Calculated properties

We ran PBEsol on Nb on W's site next to P on Se's site in 2H-WSe2 (space group P63/mmc) (2H polytype, at the measured lattice, charge 0, Cs symmetry) and found that its interatomic distance d_P–W from the defect P, averaged over 2 adjacent W atoms is 2.378 angstrom.